r2SCAN ΔSCF on r2SCAN+rVV10 geometries gives a surface Hf atom (bonded to 6 O, and to F of the adsorbate; 1.5 Å below the adsorbate-free surface's top heavy atom; one of 3 alike) beside the adsorbed product of the step O-H* + MoF6 → O-MoF5* + HF on hydroxyl-covered monoclinic HfO2(-111) with OH densities of 2.3 nm⁻² (terminal) and 2.3 nm⁻² (bridging) (θ = 0.76 nm⁻²) (remark: its lab check passed, but had no case like this; the product may have lower forms; less sure for a transition metal in a compound) a ΔE_B(Hf 4f7/2) relative to the substrate line of 0.34 eV, a Hf 4f7/2 core-level shift excluding final-state screening, relative to the same line of the substrate of 0.18 eV and a ΔBE_final(Hf 4f7/2) vs. substrate peak of 0.16 eV.